transition-state theory on HSE06-D3(BJ)//r²SCAN+rVV10 gives the reaction O-[C4H12NSi]* + Hf(NEtMe)4 → O-Hf(NEtMe)3* + [C4H12NSi]NEtMe (Hf(NEtMe)4 = tetrakis(ethylmethylamido)hafnium) at a full inhibitor layer of bis(dimethylamino)dimethylsilane (bound by SiMe2(NMe2)2 + H* → SiC4H12N* + C2H7N; 2.1 per nm²), less one molecule per cell, on amorphous SiO2 with 4.1 OH per nm² (1.45 nm² cell, gas at 10 Pa) (remark: not checked against measurements; one patch of a glass that a learned potential made; the reference layer relaxed to a lower form; the slab has a lower form; with estimated vibrations) a log10 of the net rate per site in s⁻¹ at 150 °C, ignoring competing reactions of -18.6, a log10 of the net rate per site in s⁻¹ at 250 °C, ignoring competing reactions of -15.7 and a log10 of the net rate per site in s⁻¹ at 350 °C, ignoring competing reactions of -13.7.